DFT results

Q: What does PBE+D3(BJ) give for a two-dimensional crystal of InSbTe$_{3}$ in C2/m (2 layers)?
A: The avg. NN distance r$_{NN}$ is 2.966 Å, the thickness excluding van der Waals radii is 17.18 Å and the avg. interlayer spacing is 9.950 Å.

Task: estimate the PBE+D4 result for a Sb atom occupying a Se lattice site (Sb$_{\mathrm{Se}}$) (3-fold site) in a sheet of Bi$_{2}$Se$_{3}$ (8.33% Sb) (remark: doubtful).
Answer: net μ$_{spin}$ per cell 0.152 μB and maximum spin magnetic moment on a single atom 0.021 μB